Computed values

Formula, Space group, Functional, Result
LiBa2AgO4, I4/mmm, G0W0 with the Bethe-Salpeter equation (from r2SCAN), "lowest direct exciton energy (G0W0+BSE) 1.70 eV; E_b (lowest singlet exciton, G0W0 QP levels) 1.15 eV"
Li₂O₃Ti, Imm2, G0W0 with the Bethe-Salpeter equation (from r2SCAN), lowest direct exciton energy (G0W0+BSE) 4.18 eV; calculated binding energy of the exciton associated with the optical gap 0.75 eV
MoO₃, P6₃/m, G0W0 with the Bethe-Salpeter equation (from r2SCAN), lowest direct exciton energy (G0W0+BSE) 3.43 eV; calculated binding energy of the exciton associated with the optical gap 1.66 eV
As₂BCs₃, C2/c, G0W0 with the Bethe-Salpeter equation (from r2SCAN), lowest direct exciton energy (G0W0+BSE) 2.45 eV; calculated binding energy of the exciton associated with the optical gap 0.60 eV